Calculated properties

Conduction-band electrons in trigonal ordered Cd0.5Zn0.5Se (P3m1, No. 156) was studied in HSE06+SOC, where its Seebeck coefficient at 900 K and a carrier concentration of 1e+18 cm⁻³ equals -376 μV K⁻¹, its Seebeck coefficient at 900 K and a carrier concentration of 1e+19 cm⁻³ equals -190 μV K⁻¹ and its Seebeck coefficient at 900 K and a carrier concentration of 1e+20 cm⁻³ equals -64 μV K⁻¹.